## silicon (001) (clean, 2x1 reconstruction), band of the torsion of SiH2 bonded to Si (mixed with the rock of SiH2 bonded to Ge and Si; Ge-Si stretch of SiH2 bonded to Ge and Si; the higher in wavenumber of 2 such; one mode per cell) at the reacting site after the step Si2H6(g) → Si2H5* + H* (at the two atoms of one dimer (bare Si and bare Ge)), in-plane cell area of 2.4 nm²
rev-vdW-DF2 results
remark: not checked against measurements; the product may have lower forms
infrared intensity (per cell, field normal to the surface): 1.3 km/mol

## a-GaZnO (Ga:Zn = 2:1), O atom (bonded to 3 Ga; 2.65 Å from the defect) at an O vacancy (charge +2; the missing O was bonded to 2 Ga and 2 Zn; nearest metals Ga at 1.8 Å, Zn at 2.3 Å, Zn at 2.6 Å, Ga at 2.6 Å and Zn at 3.0 Å)
r2SCAN meta-GGA results
remark: such values missed their lab check; a learned potential made the glass; includes a lasting rearrangement of the glass
quadrupole coupling C_Q of ¹⁷O: 6.57 MHz
field-gradient asymmetry η: 0.22

## O interstitial in amorphous InGaZnO4, charge 0, as a peroxide ion, with O bonded to Ga at 1.98 Å, Zn at 2.23 Å, In at 2.25 Å, and O bonded to Ga at 1.97 Å, Zn at 2.43 Å
r2SCAN meta-GGA results
remark: a learned potential made the glass
O-O bond length: 1.478 Å
highest harmonic wavenumber of the defect's atoms, with the host held: 904 cm-1
mean Bader charge of that O: -0.72 e

## perovskite SrTiO3 with 1 Zr for Ti in 4 formula units, (001) film at +1% biaxial strain, space group P1, pseudocubic axes a ≤ b
DFT-LDA results
remark: not checked against measurements; for one orientation of the dopants
lattice constant a: 3.947 Å
lattice constant b: 3.947 Å
lattice constant c: 3.894 Å
volume per formula unit: 60.67 Å³
mean bond angle at the anions that join octahedra: 164.3 degrees
largest deviation of a cell angle from 90°: 0.2 degrees

## AlN(10-10) with 1 ML of OH on Al and 1 ML of H on N (1 ML = one per top-layer atom of that element)
PBEsol ΔSCF on r2SCAN+rVV10 geometries results
remark: its lab check passed, but had no case like this; the surface is metastable, as it has a lower form; its calibration, in a metal, may not carry over
core-level Al 2p3/2 binding energy (interior line, about 6 Å deep, from the vacuum level, calibrated to one measured line): 78.13 eV

## gas-phase dissociation InHMe → InMe + H
B2GP-PLYP-D3(BJ)//ωB97X-D3(BJ) results
remark: not checked against measurements
bond dissociation energy at 0 K: 1.25 eV

## clean Mo(110), O atom (in C5H13O2Si; bonded to C and Si, and to 2 Mo of the surface) of reacted Si(nPr)(OMe)3 (split into C5H13O2Si (on Mo) and CH3O (on Mo)), adsorbed at a surface density of 0.65 × 10¹⁴ per cm²
RPBE ΔSCF on r2SCAN+rVV10 geometries results
remark: not checked against measurements; other products may be lower
core-level O 1s binding-energy shift (relative to O bonded to C and Si in gaseous Si(nPr)(OMe)3, after adding the adsorbate-free surface's work function): -0.41 eV

## amorphous WO3 surface bearing 4.1 OH groups per square nanometer, a model of the native oxide on W metal, reaction C4H9S* + H2O → BuSH + OH* at a full inhibitor layer of butanethiol (bound by BuSH + OH* → C4H9S* + H2O; 4.1 per nm²), in-plane cell area 1.46 nm², pressure of the gas 10 Pa
transition-state theory on rev-vdW-DF2//r2SCAN+rVV10 results
remark: r2SCAN+rVV10 missed its lab check on layers' densities and losses; one patch of a glass that a learned potential made; with estimated vibrations
Arrhenius activation energy of desorption of the gaseous product (250 °C): 0.48 eV
log10 of the rate constant of desorption of the gaseous product in s⁻¹ (250 °C): 11.8

## HO2⁻-induced Si–O scission in SiF3-OSiH3 (a cluster mimicking SiO2) in aqueous medium via a pathway that preserves the reagent's O–O bond, 3 added explicit waters, c(etchant) = 1 mol/L, along the associative path
DLPNO-CCSD(T)/CBS//B3LYP-D4 plus ωB97M-V/SMD solvation results
remark: this method missed its lab check
Gibbs energy of the fourth transition state relative to the separated reactants (3 H transfers, 25 °C): 9.1 kJ/mol
Gibbs energy of the fourth intermediate relative to the separated reactants (adduct, 25 °C): -12.4 kJ/mol
Gibbs energy of the product complex relative to the separated reactants (25 °C): -37.5 kJ/mol

## polar orthorhombic (Pca21) Hf0.75Zr0.25O2 with uncompensated vacancies on 1.56% of the O sites, stress-free, one quasi-random Hf24Zr8O63 cell, single domain, axis 1 the long one and 3 along the polarization as counted from fluorite
r2SCAN meta-GGA results
remark: not checked against measurements
elastic constant C44: 94 GPa
elastic constant C55: 90 GPa
elastic constant C66: 132 GPa

## freestanding HfO2 membrane with (111) faces and 8 cation layers, derived from the polar oIII polymorph (Pca2_1), in-plane variable-cell relaxation, area A taken as cut, bare surfaces, polar axis ∥ [001]
r2SCAN+rVV10 results
remark: not checked against measurements; the k-mesh can miss a band edge
ionisation energy (polarization's positive face): 3.48 eV
ionisation energy (polarization's negative face): 7.31 eV
electron affinity (polarization's positive face): 2.16 eV
electron affinity (polarization's negative face): 5.98 eV
computed band gap (counting any surface states): 1.32 eV

## ZrO2 in the polar orthorhombic Pca2_1 phase, (111) film, equibiaxial strain 0% (tensile positive)
r2SCAN+rVV10 results
mean Born effective charge of Zr: 5.38 e
mean Born effective charge of O: -2.69 e